First-principles data

The Ti(Si)-V(N) associate in beta-trisilicon tetranitride (charge 0, spin 1/2, on the N site with 3 Si at a mean 1.73 Å, about Cs symmetry, nucleus: Si with 3 N at 1.75 Å, 2.77 Å from the atom with the most spin) was studied in PBEsol on HSE06 geometries, where its spin density integrated over the atom's Voronoi cell equals 0.111 electrons.
Within r2SCAN on HSE06 geometries, W on Si's site in 4H-SiC (space group P63mc) (4H polytype, charge +1, spin 1/2, on the quasi-cubic site of Si, about Cs symmetry, nucleus: Si with 4 C at 1.87 to 1.91 Å, 3.06 Å from the atom with the most spin, mean of 2 alike) is found to have a spin density integrated over the atom's Voronoi cell of 0.006 electrons.
P on Si's site next to interstitial H in Si2N2O (space group Cmc21) (charge +1, spin 1/2, about C1 symmetry, nucleus: Si with 1 O at 1.61 Å and 3 N at 1.71 to 1.78 Å, 2.88 Å from the atom with the most spin) was studied in PBEsol on HSE06 geometries (remark: this charge is never the stable one), where its spin density integrated over the atom's Voronoi cell equals 0.000 electrons.
The F(O)-H(i) associate in monoclinic hafnium dioxide (charge +1, spin 1/2, on the O site with 3 Hf at a mean 2.08 Å, about C1 symmetry, nucleus: Hf with 7 O at 2.03 to 2.29 Å, 3.53 Å from the atom with the most spin) was studied in PBEsol on HSE06 geometries (remark: this charge is never the stable one), where its spin density integrated over the atom's Voronoi cell equals 0.018 electrons.
Within PBEsol on HSE06 geometries, the Pd(Si)-H(i) associate in elemental silicon (Si) (charge 0, spin 1/2, about C1 symmetry, nucleus: Si with 3 Si at 2.33 to 2.37 Å, 1 Pd at 2.41 Å and 1 H at 2.57 Å, with the most spin) is found to have a spin density integrated over the atom's Voronoi cell of 0.180 electrons.
The point defect Fe(i) in zinc-blende SiGe (space group F-43m) (an ordered alloy, charge +1, spin 3/2, about C3v symmetry, nucleus: Fe with 4 Si at 2.45 to 2.50 Å and 6 Ge at 2.77 to 2.85 Å, part of the defect and with the most spin) was studied in DD-PBE0 on HSE06 geometries, where its spin density integrated over the atom's Voronoi cell equals 2.565 electrons.
Within r2SCAN on HSE06 geometries, a vacancy of C next to interstitial H in C (space group Fd-3m) (charge -1, spin 1, about C3v symmetry, nucleus: C with 4 C at 1.53 to 1.54 Å, 2.43 Å from the atom with the most spin, mean of 3 alike) is found to have a spin density integrated over the atom's Voronoi cell of 0.029 electrons.
As on Si's site next to a vacancy of Si in α-quartz SiO2 (space group P3221) (charge 0, spin 1/2, about C1 symmetry, nucleus: Si with 4 O at 1.60 to 1.61 Å, 4.13 Å from the atom with the most spin) was studied in PBEsol on HSE06 geometries, where its spin density integrated over the atom's Voronoi cell equals 0.000 electrons.
A vacancy of Ge next to a vacancy of Ge in diamond-cubic Ge (space group Fd-3m) (at the measured lattice, charge -3, spin 1/2, about C1 symmetry, nucleus: Ge with 3 Ge at 2.48 to 2.52 Å, 3.29 Å from the atom with the most spin) was studied in HSE06 (remark: probably depends on the cell's size; sensitive to the k-mesh), where its spin density integrated over the atom's Voronoi cell equals 0.151 electrons, its net s-electron spin within the atom's projector augmented-wave sphere equals 0.035 electrons, its integrated p spin density inside the atomic PAW sphere equals 0.057 electrons and its d-orbital spin population in the atom's PAW sphere equals 0.001 electrons.